First-principles data

- Cu1 In2 Mn1 [P4/mmm]: r2SCAN magnetization M 0.9 μB per atom
- Al1 Er1 Ni1 [P$\bar{6}$2m]: TASK magnetization M 1.0 μB per atom; vs experiment: saturation moment per atom = 2.47 μB (Fe2P type, extrapolated from fields up to 20 kOe)
- Al2 Co2 Ni3 [C2/m], (110)-oriented surface, 9.8 Å thick film: PBEsol magnetization M 0.4 μB per atom
- orthorhombic dicobalt silicide: MVS magnetization M 0.6 μB per atom
- Co4 Ge6 Mn1 [I$\bar{4}$2m]: r2SCAN magnetization M 0.5 μB per atom
- Ni3 Ru5 [P3m1], (11$\bar{2}$0)-oriented surface, 5.3 Å thick film: r2SCAN (remark: doubtful) magnetization M 0.5 μB per atom
- F6 Mn1 Ni1 [R$\bar{3}$]: HSE06 magnetization M 0.6 μB per atom; vs experiment: saturation moment per atom = 0.569 μB (LiSbF6 type, 4.2 K, magnetization vs 1/H)
- Mn1 Ru5 [P2/m]: TASK magnetization M 0.3 μB per atom
- Ba2 Ni1 Pt1 [R3m]: r2SCAN magnetization M 0.0 μB per atom
- Fe1 Ir4 Rh3 [C2/m], (010)-oriented surface, 4.0 Å thick film: PBEsol magnetization M 0.3 μB per atom
- Cl1 K1 Mo1 O5 P1 [P4/nmm], (100)-oriented surface, 12.9 Å thick film: r2SCAN magnetization M 0.1 μB per atom
- LaPtAs, (110) film, about 7 Å thick (on the ordered crystal's own axes), with Gd for the outermost La: HSE06 magnetization M 0.9 μB per atom